PBEsol run on Sb2OS2 (Cmc21), (100) surface, 3.9 Å film (remark: doubtful: the cells may differ in a second way, such as a distortion that only some of them made, so their differences needn't come from the stated change) finished: conduction band minimum below the vacuum level = 3.73 eV
WC run on LiNiF₃ (R-3) finished: maximum atom-resolved spin moment = 1.614 Bohr magnetons
rev-vdW-DF2 run on NbV₂ (Fd-3m), Hᵢ× center, 24-atom cell, Nb-rich (remark: doubtful: it includes the strain energy of another functional's geometry) finished: defect formation enthalpy ΔHf = -0.57 eV
GW (G0W0@r2SCAN) run on CaBi₂O₄ (C2/m) finished: calculated direct band gap = 3.212 eV